Relaxed structures from a DFT study of these cases:
- a Si vacancy with added 3 H near the interface of Si4O5N2 on Si(001)
- a Si vacancy near the interface of Si4O5N2 on Si(001)

They can include metastable forms and reference structures, such as a clean host or a free molecule. Learned potentials proposed many of the starting structures, and made any amorphous part.

A periodic cell (H9N22O54Si153, charge +2, net moment 1 μB), relaxed in r2SCAN:
238
Lattice="11.5491 0 0 0 11.5491 0 -0.5436 -0.5228 28.8671" pbc="T T T"
O 10.91 7.304 0.172
O 0.396 11.345 0.292
O 3.307 11.321 0.319
Si 10.302 11.42 0.488
Si 2.199 3.55 0.639
Si 9.297 3.85 0.586
O 5.159 6.02 0.587
Si 4.575 7.529 0.648
Si 4.948 11.249 0.625
Si 5.209 3.282 0.825
Si 9.462 7.447 1.007
Si 2.273 7.582 1.004
Si 1.847 11.345 1.11
Si 9.557 1.786 1.807
O 5.55 8.066 1.841
Si 5.472 5.234 2.034
Si 1.784 5.518 2.005
Si 9.543 9.582 1.951
Si 5.486 1.453 2.132
Si 1.833 1.821 2.22
Si 9.363 5.52 2.24
Si 5.529 9.658 2.285
Si 1.814 9.415 2.368
Si 7.582 1.713 3.258
Si 11.349 1.852 3.403
Si 7.378 5.605 3.423
Si 11.399 5.553 3.416
Si 7.611 9.649 3.384
Si 3.638 5.552 3.49
Si 11.332 9.449 3.501
Si 3.692 1.717 3.619
Si 3.68 9.558 3.732
Si 7.49 3.642 4.727
Si 7.489 7.609 4.7
Si 7.576 -0.072 4.814
Si 11.372 3.697 4.848
Si 11.35 7.491 4.798
Si 11.356 11.439 4.774
Si 3.69 3.679 4.902
Si 3.688 7.502 4.859
Si 3.633 11.44 5.042
Si 9.401 7.521 6.122
Si 1.739 3.675 6.224
Si 5.634 3.664 6.202
Si 9.408 3.693 6.151
Si 1.728 7.524 6.173
Si 5.628 7.546 6.171
Si 1.659 11.425 6.244
Si 5.649 11.415 6.212
Si 9.47 11.431 6.186
Si 5.638 5.617 7.538
Si 9.41 5.622 7.528
Si 1.701 9.462 7.522
Si 5.605 9.466 7.538
Si 9.438 9.46 7.497
Si 1.716 1.773 7.6
Si 5.614 1.758 7.578
Si 9.447 1.787 7.558
Si 1.737 5.62 7.564
Si 3.671 1.746 8.907
Si 7.524 1.752 8.924
Si 11.357 1.771 8.944
Si 3.689 5.624 8.902
Si 7.522 5.619 8.935
Si 11.345 5.623 8.91
Si 3.639 9.482 8.858
Si 7.528 9.46 8.892
Si 11.35 9.47 8.889
Si 3.679 3.67 10.248
Si 3.651 7.584 10.243
Si -0.181 -0.174 10.29
Si 3.656 -0.178 10.263
Si 7.521 -0.182 10.277
Si -0.184 3.69 10.277
Si 7.506 3.674 10.261
Si -0.183 7.574 10.262
Si 7.515 7.559 10.282
Si 5.574 -0.178 11.621
Si 9.44 -0.18 11.644
Si 9.424 3.627 11.594
Si 1.762 3.652 11.616
Si 5.586 3.681 11.626
Si 1.738 7.548 11.644
Si 5.559 7.639 11.619
Si 9.456 7.585 11.622
Si 1.759 -0.185 11.661
Si 9.457 5.585 12.833
Si 5.495 5.679 12.877
Si 1.741 1.744 13.027
Si 5.587 1.729 12.976
Si 9.412 1.73 13.011
Si 1.744 5.574 12.953
Si 1.809 9.455 13.061
Si 5.621 9.526 13.089
Si 9.433 9.485 13.053
Si 7.496 5.771 14.042
Si -0.225 5.401 14.231
Si -0.212 1.662 14.374
Si 7.48 1.718 14.376
Si 3.694 1.774 14.367
Si 3.629 5.676 14.367
Si -0.158 9.424 14.362
Si 3.718 9.472 14.51
Si 7.553 9.636 14.509
Si 7.311 3.856 15.283
Si -0.168 7.355 15.454
Si 7.505 7.56 15.582
Si 3.68 3.725 15.718
Si -0.202 -0.247 15.806
Si 3.743 -0.087 15.816
Si 11.195 3.539 15.783
Si 3.823 7.512 15.845
Si 7.62 -0.009 16.059
H 1.111 7.114 16.201
Si 9.463 7.046 16.716
Si 9.027 3.852 16.761
Si 5.633 4.431 16.834
Si 1.739 0.063 17.045
H 1.705 1.709 17
Si 1.717 3.381 16.966
Si 5.786 6.78 16.964
Si 5.586 -0.025 17.314
N 9.281 5.438 17.43
Si 9.676 -0.03 17.483
H 1.572 7.798 17.599
O 8.31 2.758 17.803
O 5.363 10.117 18.194
H 10.954 7.869 18.323
O 1.082 8.314 18.258
N 5.655 1.351 18.441
O 6.06 3.957 18.379
N 9.938 7.657 18.446
O 10.263 1.122 18.533
O 1.966 3.646 18.548
O 6.308 6.958 18.513
O 9.498 10.222 18.464
Si 6.908 2.592 18.633
Si 9.733 5.945 18.968
Si 1.851 -0.007 19.446
O 11.179 5.438 19.444
O 3.366 8.698 19.491
Si 9.37 8.994 19.496
Si 4.418 9.945 19.525
N 3.569 -0.086 19.606
Si 1.766 8.501 19.741
Si 4.56 1.326 19.819
Si 7.131 7.03 19.909
Si 10.855 1.356 20.049
N 1.043 1.512 19.982
N 7.796 8.643 20.001
O 7.424 2.303 20.124
Si 1.946 3.041 20.081
N 8.52 5.94 20.12
N 1.206 10.092 20.205
N 3.504 2.525 20.597
O 1.349 7.143 20.606
O 7.551 -0.323 20.788
Si 0.471 5.725 20.823
O 10.384 9.074 20.79
O 5.395 9.667 20.781
O 10.554 0.041 20.929
O 10.156 2.556 20.882
H 6.134 6.793 20.947
O 1.374 4.335 20.962
Si 6.992 9.731 21.068
Si 7.07 1.169 21.253
Si -0.131 10.276 21.276
N 5.388 1.147 21.36
Si 9.038 5.663 21.759
N 10.776 5.894 22.024
H 2.926 0.516 22.098
Si 3.906 1.605 22.111
O 8.632 4.169 22.218
Si 9.272 2.688 22.274
O 8.036 1.639 22.454
O 8.098 6.731 22.517
O 7.308 9.27 22.589
O 0.454 10.457 22.763
Si 7.225 7.822 23.332
O 5.641 7.434 23.363
O 10.213 2.452 23.551
O 3.972 2.054 23.666
Si 10.983 6.182 23.734
H 1.161 4.631 23.815
O 10.839 7.764 24.077
H 7.082 4.378 24.335
N 0.872 5.462 24.316
O 3.231 8.108 24.335
Si 1.001 10.942 24.25
O 2.522 -0.042 24.378
O 9.636 5.559 24.413
O 0.085 0.621 24.737
Si 4.707 7.517 24.692
Si 3.594 1.051 24.944
N 7.849 7.757 24.917
Si 10.472 1.709 24.973
N 7.113 4.963 25.157
N 0.886 9.512 25.161
Si 8.39 6.089 25.321
O 4.922 0.274 25.432
O 4.603 6.028 25.363
Si 10.914 8.777 25.359
O 9.797 9.94 25.411
O 9.182 0.94 25.573
Si 2.209 8.523 25.551
N 5.388 8.618 25.823
O 10.918 2.859 25.994
Si 1.36 5.564 25.98
Si 7.067 8.836 26.04
N 7.276 10.556 26.019
O 3.031 1.968 26.144
Si 5.736 5.148 26.162
O 1.807 7.097 26.206
Si 8.899 11.033 26.231
O 2.49 4.487 26.402
Si 5.942 -0.079 26.666
O 10.872 7.936 26.73
O 2.978 9.395 26.658
N 5.107 3.676 26.792
N 8.883 6.155 26.939
Si 3.412 3.302 27.024
N 0.019 5.281 27.026
Si 4.468 9.102 27.18
O 6.501 1.301 27.305
Si -0.395 3.649 27.377
O 6.3 6.042 27.405
Si 10.465 6.529 27.438
O 7.472 8.382 27.551
O 9.237 11.034 27.819
Si 6.096 2.759 27.926
Si 7.633 6.793 27.946
N 5.115 10.537 27.89
O 0.745 2.83 28.166
O 4.382 7.883 28.218
O 9.934 3.647 28.403
O 7.461 3.45 28.451
H 1.21 7.313 28.518
N 3.202 2.99 28.734

A periodic cell (H9N22O54Si153, charge +2, net moment 1 μB), relaxed in r2SCAN:
238
Lattice="11.5491 0 0 0 11.5491 0 -0.5436 -0.5228 28.8671" pbc="T T T"
O 10.904 7.305 0.171
O 0.392 11.347 0.291
O 3.303 11.323 0.318
Si 10.298 11.42 0.487
Si 2.193 3.549 0.639
Si 9.29 3.85 0.587
O 5.15 6.02 0.586
Si 4.57 7.53 0.647
Si 4.944 11.25 0.622
Si 5.204 3.281 0.825
Si 9.457 7.45 1.007
Si 2.268 7.584 1.005
Si 1.843 11.347 1.109
Si 9.555 1.786 1.808
O 5.551 8.069 1.834
Si 5.467 5.235 2.033
Si 1.781 5.519 2.005
Si 9.541 9.585 1.953
Si 5.485 1.453 2.132
Si 1.829 1.822 2.223
Si 9.358 5.522 2.239
Si 5.528 9.659 2.281
Si 1.811 9.418 2.369
Si 7.58 1.716 3.259
Si 11.347 1.855 3.404
Si 7.374 5.608 3.421
Si 11.395 5.556 3.415
Si 7.61 9.654 3.384
Si 3.635 5.554 3.49
Si 11.33 9.454 3.502
Si 3.691 1.72 3.619
Si 3.68 9.562 3.729
Si 7.49 3.647 4.727
Si 7.489 7.612 4.698
Si 7.577 -0.068 4.815
Si 11.371 3.702 4.848
Si 11.35 7.495 4.797
Si 11.356 11.444 4.777
Si 3.691 3.683 4.901
Si 3.69 7.506 4.857
Si 3.635 11.443 5.042
Si 9.402 7.528 6.12
Si 9.47 -0.111 6.19
Si 1.74 3.681 6.222
Si 5.636 3.67 6.201
Si 9.408 3.699 6.152
Si 1.729 7.531 6.17
Si 5.63 7.552 6.169
Si 1.661 11.431 6.244
Si 5.652 11.421 6.212
Si 5.642 5.623 7.536
Si 9.414 5.629 7.527
Si 1.706 9.468 7.52
Si 5.61 9.471 7.537
Si 9.442 9.466 7.498
Si 1.721 1.781 7.598
Si 5.619 1.766 7.577
Si 9.451 1.795 7.562
Si 1.742 5.627 7.561
Si 3.677 1.755 8.905
Si 7.527 1.764 8.927
Si 11.365 1.781 8.945
Si 3.694 5.633 8.899
Si 7.526 5.628 8.934
Si 11.352 5.634 8.907
Si 3.645 9.489 8.855
Si 7.531 9.467 8.893
Si 11.356 9.476 8.888
Si 3.687 3.679 10.244
Si 3.658 7.592 10.242
Si -0.17 -0.167 10.287
Si 3.665 -0.171 10.257
Si 7.526 -0.173 10.275
Si -0.173 3.703 10.275
Si 7.512 3.687 10.265
Si -0.174 7.582 10.262
Si 7.521 7.566 10.283
Si 5.579 -0.17 11.619
Si 9.449 -0.171 11.635
Si 9.437 3.644 11.591
Si 1.775 3.669 11.615
Si 5.589 3.701 11.629
Si 1.749 7.557 11.646
Si 5.564 7.647 11.62
Si 9.463 7.593 11.621
Si 1.772 -0.178 11.657
Si 9.475 5.597 12.838
Si 5.5 5.695 12.892
Si 5.594 1.742 12.968
Si 9.428 1.741 12.998
Si 1.75 1.755 13.015
Si 1.76 5.587 12.961
Si 9.445 9.497 13.045
Si 1.821 9.465 13.062
Si 5.63 9.534 13.087
Si 7.509 5.784 14.04
Si -0.205 5.424 14.238
Si -0.198 1.667 14.364
Si 7.494 1.736 14.356
Si 3.698 1.799 14.356
Si 3.637 5.706 14.397
Si -0.15 9.416 14.353
Si 3.732 9.472 14.515
Si 7.564 9.637 14.501
Si 7.333 3.865 15.277
Si -0.116 7.366 15.473
Si 7.576 7.565 15.578
Si 3.693 3.741 15.726
Si -0.2 -0.248 15.79
Si 3.742 -0.068 15.792
Si 11.209 3.544 15.767
Si 3.834 7.537 15.899
Si 7.644 0.009 16.03
H 1.161 7.213 16.23
Si 9.052 3.865 16.755
Si 5.657 4.439 16.828
Si 9.526 7.084 16.765
Si 5.845 6.788 16.937
Si 1.739 0.071 17.028
H 1.709 1.713 17.006
Si 1.721 3.397 16.958
Si 5.603 0.028 17.257
N 9.314 5.435 17.411
Si 9.683 -0.031 17.473
O 8.328 2.765 17.797
O 5.387 10.144 18.136
H 0.072 7.968 18.212
O 1.018 8.255 18.249
N 5.662 1.37 18.426
O 6.079 3.97 18.38
N 9.87 7.639 18.426
H 3.494 8.199 18.39
O 10.276 1.127 18.518
O 1.958 3.653 18.546
O 6.296 6.981 18.51
O 9.486 10.237 18.46
Si 6.93 2.606 18.625
Si 9.728 5.989 18.952
O 3.317 8.705 19.238
Si 1.853 0.002 19.431
Si 9.401 8.946 19.431
O 11.163 5.436 19.455
Si 4.473 10.027 19.464
N 3.58 -0.072 19.585
Si 1.592 8.482 19.723
Si 4.571 1.36 19.803
Si 7.156 7.029 19.894
Si 10.856 1.353 20.035
N 1.048 1.508 19.978
N 7.82 8.64 20.008
O 7.434 2.287 20.116
Si 1.94 3.046 20.074
N 8.51 5.909 20.117
N 1.272 10.093 20.253
N 3.5 2.531 20.587
O 1.347 7.137 20.634
O 10.437 9.055 20.739
O 5.367 9.604 20.721
O 7.507 -0.342 20.783
Si 0.443 5.704 20.827
O 10.565 0.026 20.901
O 10.16 2.542 20.885
H 6.147 6.805 20.928
O 1.368 4.329 20.966
Si 6.988 9.7 21.052
Si 7.067 1.16 21.245
N 5.383 1.156 21.346
Si -0.128 10.268 21.276
Si 9.02 5.642 21.748
N 10.76 5.879 22.031
H 2.924 0.51 22.077
Si 3.9 1.604 22.1
O 8.625 4.149 22.227
Si 9.272 2.672 22.274
O 8.04 1.614 22.446
O 8.086 6.71 22.521
O 7.252 9.249 22.584
O 0.432 10.459 22.769
Si 7.203 7.797 23.327
O 5.62 7.402 23.364
O 10.212 2.434 23.552
O 3.962 2.046 23.655
Si 10.968 6.172 23.738
H 1.151 4.627 23.817
O 10.826 7.757 24.075
H 7.072 4.369 24.342
N 0.862 5.458 24.318
O 3.219 8.099 24.334
Si 0.991 10.938 24.255
O 2.514 -0.047 24.368
O 9.628 5.548 24.426
Si 4.693 7.504 24.695
O 0.082 0.616 24.754
Si 3.586 1.046 24.938
N 7.833 7.749 24.911
Si 10.465 1.702 24.979
N 7.101 4.959 25.162
N 0.877 9.504 25.158
Si 8.38 6.084 25.323
O 4.916 0.271 25.425
O 4.587 6.021 25.377
Si 10.903 8.77 25.356
O 9.787 9.934 25.408
O 9.174 0.934 25.575
Si 2.199 8.516 25.552
N 5.376 8.614 25.817
O 10.907 2.857 25.997
Si 1.351 5.559 25.982
Si 7.056 8.832 26.033
N 7.267 10.552 26.014
O 3.024 1.964 26.136
Si 5.726 5.143 26.168
O 1.8 7.091 26.21
Si 8.891 11.026 26.231
O 2.479 4.48 26.402
Si 5.934 -0.081 26.66
O 10.864 7.932 26.728
O 2.968 9.393 26.654
N 5.099 3.67 26.792
N 8.872 6.155 26.941
Si 3.404 3.296 27.023
N 0.011 5.279 27.028
Si 4.459 9.1 27.175
O 6.494 1.297 27.3
Si -0.403 3.647 27.379
O 6.292 6.038 27.41
Si 10.456 6.526 27.438
O 7.46 8.381 27.545
O 9.229 11.026 27.818
Si 6.089 2.754 27.926
Si 7.624 6.794 27.948
N 5.106 10.536 27.884
O 0.737 2.828 28.167
O 4.372 7.882 28.214
O 7.455 3.444 28.45
O 9.927 3.648 28.405
H 1.205 7.316 28.519
N 3.196 2.984 28.733

A periodic cell (H9N22O54Si153, charge +2, net moment 1 μB), relaxed in r2SCAN:
238
Lattice="11.5491 0 0 0 11.5491 0 -0.5436 -0.5228 28.8671" pbc="T T T"
O 10.909 7.305 0.166
O 0.395 11.345 0.293
O 3.306 11.321 0.32
Si 10.301 11.419 0.487
Si 2.196 3.55 0.639
Si 9.293 3.849 0.582
O 5.155 6.02 0.587
Si 4.574 7.53 0.648
Si 4.947 11.251 0.623
Si 5.204 3.282 0.821
Si 9.463 7.447 1.004
Si 2.272 7.582 1.005
Si 1.845 11.345 1.111
Si 9.557 1.786 1.806
O 5.554 8.068 1.835
Si 5.471 5.234 2.032
Si 1.784 5.518 2.007
Si 9.544 9.582 1.951
Si 5.487 1.455 2.132
Si 1.832 1.822 2.223
Si 9.364 5.519 2.236
Si 5.531 9.658 2.283
Si 1.813 9.415 2.37
Si 7.583 1.714 3.258
Si 11.348 1.853 3.403
Si 7.38 5.604 3.42
Si 11.398 5.552 3.416
Si 7.613 9.651 3.384
Si 3.64 5.551 3.49
Si 11.331 9.451 3.501
Si 3.693 1.718 3.619
Si 3.682 9.559 3.73
Si 7.493 3.644 4.727
Si 7.492 7.609 4.698
Si 7.58 -0.071 4.815
Si 11.373 3.698 4.849
Si 11.352 7.492 4.797
Si 11.357 11.441 4.776
Si 3.693 3.68 4.903
Si 3.692 7.502 4.858
Si 3.637 11.44 5.042
Si 9.404 7.523 6.121
Si 1.741 3.677 6.223
Si 5.638 3.665 6.203
Si 9.411 3.695 6.153
Si 1.731 7.526 6.169
Si 5.632 7.547 6.169
Si 1.662 11.427 6.243
Si 5.653 11.416 6.212
Si 9.472 11.434 6.19
Si 5.643 5.619 7.537
Si 9.416 5.625 7.529
Si 1.707 9.463 7.519
Si 5.611 9.467 7.537
Si 9.444 9.462 7.498
Si 1.721 1.775 7.598
Si 5.62 1.76 7.579
Si 9.453 1.79 7.563
Si 1.742 5.623 7.562
Si 3.676 1.748 8.904
Si 7.529 1.755 8.928
Si 11.366 1.774 8.947
Si 3.694 5.627 8.9
Si 7.527 5.623 8.935
Si 11.353 5.628 8.91
Si 3.645 9.482 8.854
Si 7.533 9.462 8.892
Si 11.357 9.471 8.889
Si 3.684 3.672 10.243
Si 3.658 7.586 10.242
Si -0.168 -0.174 10.29
Si 3.663 -0.178 10.256
Si 7.529 -0.182 10.278
Si -0.172 3.697 10.277
Si 7.511 3.68 10.264
Si -0.173 7.577 10.264
Si 7.523 7.562 10.283
Si 5.577 -0.178 11.616
Si 9.453 -0.182 11.641
Si 9.435 3.634 11.59
Si 1.774 3.663 11.619
Si 5.586 3.692 11.624
Si 1.75 7.551 11.649
Si 5.565 7.642 11.619
Si 9.464 7.587 11.624
Si 1.773 -0.187 11.662
Si 9.469 5.588 12.834
Si 5.496 5.686 12.883
Si 1.751 1.747 13.019
Si 5.592 1.733 12.963
Si 9.425 1.732 13
Si 1.762 5.582 12.965
Si 1.827 9.456 13.069
Si 5.63 9.529 13.086
Si 9.451 9.486 13.056
Si 7.501 5.776 14.034
Si -0.21 5.404 14.233
Si -0.2 1.657 14.365
Si 7.488 1.726 14.354
Si 3.702 1.789 14.358
Si 3.641 5.704 14.397
Si -0.137 9.409 14.371
Si 3.738 9.46 14.524
Si 7.561 9.636 14.502
Si 7.322 3.855 15.269
Si -0.182 7.343 15.473
Si 7.553 7.56 15.565
Si 3.696 3.736 15.721
Si -0.2 -0.251 15.8
Si 3.749 -0.077 15.799
Si 11.201 3.534 15.768
Si 3.824 7.527 15.912
Si 7.641 0.007 16.035
H 1.089 7.091 16.247
Si 9.038 3.854 16.747
Si 5.656 4.442 16.829
Si 9.475 7.082 16.782
Si 1.72 3.392 16.946
Si 5.835 6.792 16.942
Si 1.743 0.072 17.029
H 1.717 1.716 16.992
Si 5.604 0.027 17.274
N 9.272 5.421 17.401
Si 9.679 -0.032 17.48
H 0.976 7.734 17.589
O 8.319 2.751 17.788
O 1.064 8.517 18.156
O 5.393 10.156 18.172
N 5.657 1.38 18.43
O 6.08 3.977 18.379
N 9.758 7.622 18.423
O 10.273 1.129 18.52
O 1.96 3.66 18.532
O 6.283 7.007 18.514
H 3.583 8.187 18.492
O 9.47 10.242 18.465
Si 6.927 2.611 18.628
Si 9.671 5.986 18.944
O 3.365 8.706 19.316
Si 1.852 0.024 19.424
O 11.11 5.415 19.43
Si 9.392 8.942 19.425
Si 4.485 10.052 19.507
N 3.576 -0.054 19.599
Si 1.588 8.523 19.665
Si 4.566 1.38 19.807
Si 7.141 7.056 19.903
Si 10.85 1.361 20.038
N 1.042 1.525 19.974
N 7.812 8.661 20.036
O 7.431 2.305 20.12
Si 1.934 3.062 20.063
N 8.469 5.902 20.127
N 1.26 10.111 20.227
O 1.313 7.14 20.492
N 3.493 2.553 20.587
O 10.435 9.059 20.73
O 7.519 -0.316 20.807
Si 0.411 5.713 20.779
O 5.377 9.655 20.771
O 10.565 0.037 20.91
O 10.151 2.549 20.887
O 1.354 4.354 20.938
H 6.124 6.838 20.932
Si 7.002 9.727 21.084
N 5.378 1.181 21.35
Si 7.064 1.183 21.256
Si -0.132 10.27 21.265
Si 9.01 5.656 21.745
N 10.757 5.902 22.011
H 2.913 0.535 22.078
Si 3.893 1.625 22.102
O 8.633 4.165 22.242
Si 9.271 2.686 22.281
O 8.028 1.643 22.461
O 8.089 6.729 22.527
O 7.269 9.276 22.615
O 0.447 10.451 22.755
Si 7.211 7.814 23.336
O 5.628 7.419 23.366
O 10.217 2.438 23.551
O 3.96 2.057 23.66
Si 10.971 6.184 23.721
H 1.174 4.656 23.789
O 10.826 7.769 24.061
Si 0.997 10.934 24.243
H 7.076 4.376 24.335
N 0.864 5.469 24.306
O 3.224 8.103 24.334
O 2.519 -0.047 24.364
O 9.636 5.56 24.421
O 0.083 0.61 24.738
Si 4.699 7.511 24.696
Si 3.587 1.047 24.938
N 7.838 7.753 24.92
Si 10.472 1.7 24.973
N 7.108 4.96 25.159
N 0.881 9.504 25.153
Si 8.385 6.087 25.32
Si 10.905 8.773 25.348
O 4.919 0.273 25.423
O 4.593 6.025 25.371
O 9.791 9.937 25.408
O 9.181 0.936 25.575
Si 2.201 8.517 25.551
N 5.38 8.617 25.822
O 10.923 2.849 25.994
Si 1.352 5.56 25.972
Si 7.059 8.834 26.041
N 7.271 10.554 26.018
O 3.026 1.96 26.14
Si 5.731 5.145 26.163
O 1.805 7.091 26.208
Si 8.895 11.028 26.23
O 2.479 4.478 26.39
Si 5.936 -0.079 26.66
O 10.867 7.928 26.717
O 2.968 9.394 26.655
N 5.101 3.672 26.789
N 8.875 6.153 26.94
Si 3.405 3.297 27.018
N 0.014 5.277 27.02
Si 4.46 9.103 27.177
O 6.495 1.3 27.299
Si -0.399 3.646 27.374
O 6.294 6.038 27.408
Si 10.459 6.525 27.431
O 7.462 8.381 27.553
O 9.235 11.027 27.818
Si 6.09 2.757 27.923
Si 7.627 6.792 27.947
N 5.107 10.539 27.884
O 0.738 2.829 28.17
O 4.373 7.885 28.216
O 9.925 3.645 28.394
O 7.455 3.446 28.451
H 1.209 7.311 28.519
N 3.197 2.989 28.73

A periodic cell (H9N22O54Si153, charge +3), relaxed in r2SCAN:
238
Lattice="11.5491 0 0 0 11.5491 0 -0.5436 -0.5228 28.8671" pbc="T T T"
O 10.908 7.301 0.169
O 0.391 11.342 0.313
O 3.306 11.323 0.342
Si 10.294 11.423 0.481
Si 2.196 3.545 0.627
Si 9.292 3.852 0.576
O 5.158 6.015 0.595
Si 4.581 7.527 0.645
Si 4.951 11.256 0.617
Si 5.207 3.278 0.811
Si 9.458 7.444 0.995
Si 2.275 7.578 0.999
Si 1.842 11.344 1.117
Si 9.551 1.789 1.811
O 5.557 8.07 1.836
Si 5.472 5.229 2.037
Si 1.783 5.515 2.014
Si 9.533 9.578 1.951
Si 5.491 1.458 2.14
Si 1.826 1.827 2.235
Si 9.361 5.52 2.238
Si 5.529 9.654 2.295
Si 1.808 9.401 2.377
Si 7.584 1.712 3.265
Si 11.341 1.853 3.405
Si 11.393 5.548 3.414
Si 7.38 5.599 3.423
Si 7.61 9.651 3.392
Si 3.636 5.54 3.491
Si 11.32 9.455 3.497
Si 3.692 1.714 3.619
Si 3.671 9.552 3.735
Si 7.49 3.642 4.734
Si 7.489 7.605 4.701
Si 7.578 -0.073 4.823
Si 11.352 7.491 4.798
Si 11.353 11.438 4.783
Si 3.688 3.674 4.912
Si 11.367 3.699 4.858
Si 3.691 7.491 4.864
Si 3.636 11.432 5.049
Si 9.4 7.523 6.12
Si 1.736 3.673 6.228
Si 5.636 3.66 6.206
Si 9.406 3.691 6.158
Si 1.726 7.526 6.171
Si 5.631 7.545 6.171
Si 1.656 11.426 6.247
Si 5.652 11.414 6.218
Si 9.467 11.433 6.196
Si 5.635 5.614 7.538
Si 9.415 5.624 7.527
Si 1.709 9.461 7.524
Si 5.608 9.463 7.54
Si 9.443 9.459 7.5
Si 1.718 1.772 7.605
Si 5.615 1.757 7.585
Si 9.45 1.787 7.569
Si 1.739 5.62 7.564
Si 3.673 1.746 8.911
Si 7.524 1.752 8.932
Si 3.69 5.625 8.903
Si 7.524 5.622 8.931
Si 11.348 5.626 8.91
Si 3.643 9.481 8.86
Si 7.528 9.46 8.893
Si 11.352 9.47 8.89
Si 11.359 1.77 8.951
Si 3.681 3.671 10.247
Si 3.654 7.583 10.243
Si -0.172 -0.176 10.291
Si 3.66 -0.18 10.263
Si 7.523 -0.186 10.28
Si -0.176 3.695 10.278
Si 7.511 3.679 10.259
Si -0.174 7.573 10.261
Si 7.519 7.557 10.278
Si 5.573 -0.18 11.626
Si 9.444 -0.179 11.641
Si 9.43 3.631 11.594
Si 1.768 3.655 11.62
Si 5.589 3.687 11.623
Si 1.743 7.548 11.649
Si 5.561 7.64 11.618
Si 9.459 7.586 11.62
Si 1.765 -0.187 11.663
Si 9.467 5.589 12.833
Si 5.502 5.681 12.873
Si 1.748 1.744 13.025
Si 5.592 1.732 12.971
Si 9.418 1.731 13.007
Si 1.76 5.576 12.957
Si 9.437 9.485 13.047
Si 1.82 9.454 13.064
Si 5.621 9.52 13.091
Si 7.501 5.777 14.041
Si -0.212 5.404 14.234
Si -0.206 1.661 14.371
Si 7.485 1.723 14.372
Si 3.7 1.774 14.364
Si 3.643 5.695 14.382
Si -0.154 9.423 14.357
Si 3.718 9.451 14.528
Si 7.556 9.638 14.507
Si 7.311 3.861 15.28
Si -0.156 7.358 15.453
Si 7.507 7.565 15.579
Si 3.686 3.727 15.713
Si -0.197 -0.247 15.8
Si 3.749 -0.091 15.808
Si 11.199 3.539 15.779
Si 3.774 7.505 15.889
Si 7.624 -0.006 16.054
H 1.147 7.135 16.172
Si 9.471 7.048 16.713
Si 9.029 3.853 16.757
Si 5.634 4.434 16.832
Si 1.746 0.063 17.041
H 1.708 1.708 16.99
Si 1.723 3.38 16.962
Si 5.77 6.787 16.954
Si 5.588 -0.024 17.312
N 9.288 5.439 17.422
Si 9.682 -0.029 17.48
H 1.635 7.83 17.59
O 8.313 2.756 17.794
O 5.366 10.118 18.187
H 10.965 7.864 18.316
O 1.096 8.296 18.252
N 5.658 1.353 18.435
O 6.068 3.959 18.373
N 9.947 7.656 18.438
O 10.268 1.122 18.526
O 1.97 3.642 18.543
O 6.316 6.959 18.495
O 9.502 10.22 18.453
Si 6.912 2.592 18.629
Si 9.738 5.945 18.963
Si 1.855 -0.008 19.445
O -0.367 5.435 19.44
O 3.371 8.698 19.49
Si 9.374 8.993 19.488
Si 4.423 9.944 19.521
N 3.574 -0.086 19.6
Si 1.77 8.497 19.737
Si 4.564 1.326 19.815
Si 7.132 7.03 19.895
Si 10.859 1.355 20.044
N 1.047 1.51 19.976
N 7.8 8.642 19.992
O 7.43 2.301 20.118
Si 1.95 3.04 20.079
N 8.522 5.94 20.112
N 1.209 10.09 20.2
N 3.507 2.524 20.594
O 1.349 7.143 20.608
O 7.556 -0.324 20.782
Si 0.475 5.724 20.818
O 10.386 9.072 20.783
O 5.4 9.667 20.776
O 10.557 0.04 20.923
O 10.159 2.555 20.876
H 6.135 6.794 20.933
O 1.377 4.334 20.957
Si 6.998 9.731 21.061
Si 7.075 1.167 21.247
Si -0.128 10.273 21.268
N 5.392 1.147 21.355
Si 9.038 5.661 21.749
N 10.777 5.892 22.019
H 2.931 0.514 22.096
Si 3.911 1.605 22.106
O 8.634 4.168 22.212
Si 9.274 2.687 22.266
O 8.04 1.637 22.45
O 8.098 6.723 22.517
O 7.312 9.267 22.582
O 0.452 10.452 22.76
Si 7.226 7.819 23.323
O 5.64 7.435 23.36
O 10.215 2.452 23.545
O 3.975 2.05 23.664
Si 10.982 6.179 23.727
H 1.188 4.652 23.798
O 10.835 7.761 24.076
Si 0.998 10.938 24.243
H 7.076 4.381 24.327
N 0.872 5.463 24.315
O 3.228 8.11 24.338
O 2.52 -0.048 24.376
O 9.64 5.554 24.416
O 0.083 0.616 24.737
Si 4.705 7.518 24.685
Si 3.591 1.046 24.936
N 7.846 7.754 24.913
Si 10.471 1.706 24.962
N 7.112 4.959 25.155
N 0.884 9.51 25.162
Si 8.39 6.086 25.312
O 4.918 0.27 25.435
O 4.599 6.03 25.362
Si 10.912 8.774 25.354
O 9.794 9.936 25.412
O 9.181 0.941 25.57
Si 2.205 8.522 25.552
N 5.387 8.617 25.821
O 10.915 2.854 25.991
Si 1.358 5.565 25.975
Si 7.068 8.834 26.034
N 7.276 10.554 26.021
O 3.029 1.962 26.141
Si 5.734 5.149 26.154
O 1.807 7.096 26.214
Si 8.899 11.033 26.222
O 2.485 4.486 26.406
Si 5.943 -0.08 26.66
O 10.869 7.936 26.73
O 2.972 9.392 26.665
N 5.104 3.676 26.788
N 8.878 6.151 26.936
Si 3.41 3.298 27.01
N 0.018 5.28 27.026
Si 4.466 9.1 27.173
O 6.502 1.298 27.306
Si -0.4 3.649 27.366
O 6.293 6.036 27.407
Si 10.461 6.528 27.43
O 7.467 8.38 27.549
O 9.24 11.039 27.816
Si 6.094 2.758 27.911
Si 7.628 6.791 27.935
N 5.112 10.537 27.891
O 0.735 2.828 28.166
O 4.383 7.888 28.223
O 9.932 3.644 28.401
O 7.453 3.451 28.453
H 1.206 7.312 28.517
N 3.199 2.983 28.731
